- a-InGaZnO4, O atom (bonded to 2 In, 1 Ga and 1 Zn at 1.86 to 2.35 Å), melt-quench model no. 7, without defects: LAK on r2SCAN geometries (remark: such values missed their lab check; a learned potential made the glass) quadrupole coupling C_Q of ¹⁷O 3.16 MHz